Calculated properties

r2SCAN+rVV10 run on Cs6UO6 (cesium uranium oxide) in R-3, #148 finished: me* in the ab plane = 41 m_e
r2SCAN+rVV10 run on Mg4Te3S in Pmn2_1, #31 finished: effective electron mass in the c direction = 0.22 m_e, electron effective mass along the a axis = 0.23 m_e, electron effective mass along the b axis = 0.24 m_e
r2SCAN+rVV10 run on H3O7UV in P2_1/c, #14 finished: electron effective mass along the b axis = 3.1 m_e, effective electron mass in the c direction = 4.8 m_e
r2SCAN+rVV10 run on K2Na3TlCl6 (potassium sodium thallium chloride) in C2/m, #12 finished: electron effective mass along the b axis = 0.62 m_e, effective electron mass in the c direction = 0.72 m_e
r2SCAN meta-GGA run on Sc4Ti3O12 in P-1 finished: conduction-band effective mass at 5° from [1−10] = 5.1 m_e, conduction-band effective mass at 7° from [110] = 8.1 m_e, electron effective mass along a direction 3° from the reciprocal axis c* = 27 m_e
r2SCAN+rVV10 run on RaAu2F12 (radium gold fluoride) in P-4m2, #115 finished: me* in the ab plane = 2.9 m_e, effective electron mass in the c direction = 0.83 m_e
r2SCAN+rVV10 run on LiBa2AgP2 (lithium barium silver phosphide) in P-6m2, #187 finished: me* in the ab plane = 0.37 m_e, effective electron mass in the c direction = 1.6 m_e
r2SCAN+rVV10 run on SnOHBr in C2/m, #12 finished: electron effective mass along the a axis = 0.26 m_e, electron effective mass along the b axis = 0.39 m_e, electron effective mass perpendicular to the ab plane = 0.85 m_e
r2SCAN meta-GGA run on TaLaNaKO5 in P4/nmm, #129 finished: me* in the ab plane = 0.85 m_e, effective electron mass in the c direction = 1.6 m_e
r2SCAN+U+rVV10 run on MoOBr3 in P2_1/c, #14 finished: electron effective mass along the a axis = 1.5 m_e
r2SCAN+rVV10 run on K3InPu2S6 in C2/m finished: electron effective mass along the a axis = 9.7 m_e, electron effective mass along the b axis = 18 m_e
r2SCAN meta-GGA run on KYC2O6 in C2/c, #15 finished: electron eff. mass (2° off the (100) normal) = 1.0 m_e, electron effective mass along the b axis = 1.1 m_e, electron mass 2° off the c-axis = 2.9 m_e
r2SCAN+rVV10 run on Na4Cd3Se5 (sodium cadmium selenide) in Pnma, #62 finished: electron effective mass along the b axis = 0.16 m_e, effective electron mass in the c direction = 0.18 m_e, electron effective mass along the a axis = 0.19 m_e
r2SCAN+rVV10 run on YbH6S4O16 in P-1, #2 finished: me* at 3° from b = 0.54 m_e, conduction-band effective mass at 23° from [101] = 0.55 m_e, conduction-band effective mass at 5° from [10−1] = 0.56 m_e
r2SCAN+U run on triplite (Mn2PO4F) finished: electron eff. mass (17° off the (100) normal) = 0.47 m_e, electron mass 17° off the c-axis = 0.49 m_e, electron effective mass along the b axis = 0.52 m_e
r2SCAN meta-GGA run on BaTi2O5 (barium titanium oxide) in C2, #5 finished: electron effective mass along the b axis = 0.74 m_e, electron effective mass perpendicular to the bc plane = 1.3 m_e, effective electron mass in the c direction = 3.5 m_e
r2SCAN+rVV10 run on Cs2CeAg2S4 (cesium cerium silver sulfide) in C2/m, #12 finished: electron effective mass along the b axis = 7.9 m_e
r2SCAN meta-GGA run on Li2CaSnF8 (lithium calcium tin fluoride) in I-4, #82 finished: me* in the ab plane = 0.97 m_e, effective electron mass in the c direction = 0.87 m_e
r2SCAN meta-GGA run on CaPuO2I in P21/m finished: electron effective mass along the b axis = 2.0 m_e
r2SCAN meta-GGA run on SrEuO2H2I2 in Cm, #8 finished: conduction-band effective mass at 15° from [10−1] = 0.35 m_e, electron effective mass perpendicular to that direction = 0.32 m_e
r2SCAN+U run on LaTiO3 (lanthanum titanium oxide) in R-3c, #167 finished: me* in the ab plane = 1.6 m_e, effective electron mass in the c direction = 1.5 m_e
r2SCAN+rVV10 run on C4H10N14O3 in P-1, #2 finished: me* at 2° from a = 4.0 m_e, electron mass 6° off the c-axis = 18 m_e
r2SCAN meta-GGA run on TcSr2O3N in Cmcm, #63 finished: electron effective mass along the b axis = 2.2 m_e, effective electron mass in the c direction = 2.2 m_e, electron effective mass along the a axis = 2.9 m_e
r2SCAN+U run on Fe2InO4 (iron indium oxide) in Cm, #8 finished: electron effective mass along the b axis = 1.1 m_e, electron mass 13° off the c-axis = 1.1 m_e, electron eff. mass (13° off the (100) normal) = 1.7 m_e
r2SCAN+rVV10 run on K2PmScSe4 (potassium promethium scandium selenide) in P2/m, #10 finished: me* at 4° from a = 0.58 m_e, electron effective mass along the b axis = 0.60 m_e, electron effective mass along a direction 4° from the reciprocal axis c* = 1.2 m_e
r2SCAN+U+rVV10 run on FeC4O4·2H2O in R-3, #148 finished: me* in the ab plane = 6.6 m_e, effective electron mass in the c direction = 4.7 m_e
r2SCAN+rVV10 run on KNaTl2Br8 (potassium sodium thallium bromide) in I-4, #82 finished: me* in the ab plane = 0.41 m_e, effective electron mass in the c direction = 0.63 m_e
r2SCAN meta-GGA run on Ca3Ga3TaSi2O14 in P321 finished: me* in the ab plane = 1.5 m_e, effective electron mass in the c direction = 0.45 m_e
r2SCAN meta-GGA run on Li2ThS3 (lithium thorium sulfide) in C2/m, #12 finished: conduction-band effective mass at 3° from [101] = 0.59 m_e, electron effective mass along the b axis = 0.75 m_e, [10−1]-direction electron mass = 1.4 m_e
r2SCAN meta-GGA run on K3AgS4C4N4 in P2_1/c, #14 finished: electron mass 19° off the c-axis = 1.1 m_e, electron effective mass along the b axis = 1.1 m_e, electron eff. mass (19° off the (100) normal) = 2.4 m_e
r2SCAN+rVV10 run on TlCaSeI in R3m finished: me* in the ab plane = 1.4 m_e, effective electron mass in the c direction = 1.5 m_e
r2SCAN meta-GGA run on Rb3PO4 in Pnma finished: effective electron mass in the c direction = 0.51 m_e, electron effective mass along the a axis = 0.53 m_e, electron effective mass along the b axis = 0.54 m_e